Within HSE, monoclinic ordered Sr0.5Ca1.5Cd2P3 in Cm is found to have a mixing enthalpy with respect to C2/m Sr2Cd2P3 and C2/m Ca2Cd2P3 of -0.082 meV per atom. Within PBEsol+D3(BJ), monoclinic ordered Sr1.5Ca0.5Cd2P3 in Cm (remark: doubtful: it includes the strain energy of another functional's geometry) is found to have a mixing enthalpy with respect to C2/m Sr2Cd2P3 and C2/m Ca2Cd2P3 of 8.844 meV per atom.